DFT results

Within DFT-r2SCAN, Au$_{2}$Ba$_{8}$InRh (space group #10) is found to have an intraband plasma frequency of 1.84 eV, a v$_{F}$,rms of 2.75 ×10⁵ m/s, a λ × ρ$_{0}$ of 42.9 ×10⁻¹⁶ Ω m², a minimum plasma frequency of 1.60 eV, a maximum plasma frequency of 2.06 eV and a ρλ along the most favorable axis of 36.2 ×10⁻¹⁶ Ω m².
Ba$_{3}$IrO$_{9}$RuZn (space group #164) was studied in DFT-r2SCAN, where its B/G equals 2.41, its compressional wave velocity equals 5.01 km/s, its speed of sound (transverse waves) equals 2.59 km/s, its mean sound velocity v$_{m}$ equals 2.90 km/s, its Debye temperature equals 360 K and its κ$_{ph}$,min equals 0.99 W/m-K.
AsAu$_{2}$Sb (space group #166) was studied in DFT-r2SCAN, where its average volume of gold atoms by Bader partitioning equals 22.3 Å^3, its average volume of antimony atoms by Bader partitioning equals 21.8 Å^3 and its average volume of arsenic atoms by Bader partitioning equals 18.6 Å^3.
Within r2SCAN+rVV10, C12HNF10 (space group C2) is found to have a ∂E$_{g}$/∂p of -30.6 meV/GPa, a calculated band gap volume deformation potential of 0.52 eV, a calculated direct-gap volume deformation potential a$_{V}$ of 0.14 eV and a B of 17.1 GPa.
Within r2SCAN+rVV10, Ba2Ni2Ir (space group R-3m) is found to have a ρλ along the worst axis of 112 ×10⁻¹⁶ Ω m².
Within r2SCAN+rVV10, InPd$_{4}$Sb$_{12}$ (space group #204) is found to have a ΔE$_{f}$ of -0.2 eV atom⁻¹.
Ni$_{6}$SbTe$_{2}$ (space group #107) was studied in DFT-r2SCAN, where its reflectance at 450 nm equals 42 %, its reflectance at 550 nm equals 51 %, its reflectance at 633 nm equals 58 % and its reflectance at 650 nm equals 60 %.
Within DFT-HSE06, yttrium orthoaluminate perovskite is found to have a calculated band gap of 7.4 eV.